a-InGaZnO4 cooled at a rate of 3 × 10¹² K/s, O atom (neighbours Ga at 1.90 Å (which has 4 O), Ga at 1.98 Å (5 O), In at 2.20 Å (5 O), In at 2.23 Å (5 O); 2.24 Å from the defect) at an O vacancy (charge +2; the missing O was bonded to 3 In; nearest metals In at 1.9 Å, In at 2.3 Å, In at 2.3 Å, Ga at 3.0 Å and Ga at 3.5 Å)
functional: HSE06 ΔSCF on r2SCAN geometries
remark: not checked against measurements; a learned potential made the glass; without the cell's charged background, about 0.2 eV higher per unit of positive charge
O 1s binding energy relative to the average for oxygen in the defect-free film: 0.91 eV

α-quartz SiO2 in P3221, no. 154, Ge_Si–V_O complex, charge 0, atom: O with 1 Si at 1.61 Å and 1 Ge at 1.78 Å, 1.8 Å from the defect
functional: r2SCAN ΔSCF
remark: such values missed their lab check
change in oxygen 1s binding energy from its perfect-crystal value: -0.83 eV
initial-state contribution to the O 1s core-level shift relative to the perfect crystal: -0.24 eV
core-hole screening component of the oxygen 1s XPS chemical shift vs. the defect-free crystal: -0.59 eV

amorphous HfO2 with 6.7 OH per nm², O atom (bonded to C, and to 2 Hf of the surface) of intact adsorbed MeCHO, coverage 0.84 per nm²
functional: HSE06 ΔSCF on r2SCAN+rVV10 geometries
remark: not checked against measurements; one small patch, and a learned potential made the glass; a bond of the surface opens
core-level O 1s binding-energy shift (relative to O bonded to C in gaseous MeCHO): -2.53 eV